Calculated properties

According to MACE-MPA-0 (machine-learned potential), Au$_{2}$SnBi$_{2}$ (P2$_{1}$/m) (remark: without LO-TO splitting) has a highest-frequency Γ mode without LO–TO splitting of 131 cm-1.
At the MACE-MPA-0 (machine-learned potential) level, MnPt$_{6}$Zn$_{5}$ (Cmmm) (remark: not the ground state; without LO-TO splitting) shows a highest-frequency Γ mode without LO–TO splitting of 220 cm-1.